First-principles data

Compound	Symmetry	Method	Remark	Mixing energy relative to Zr2FePtSb2 and Zr2FePtAs2 in the I-42d structure [meV atom⁻¹]
Zr2FePtSbAs	No. 9	PBEsol	-	19.25
ordered Zr2FePtSb1.5As0.5	No. 5	HSE06	-	15.48
ordered Zr2FePtSb0.5As1.5	No. 5	MS0	doubtful: it includes the strain energy of another functional's geometry	17.05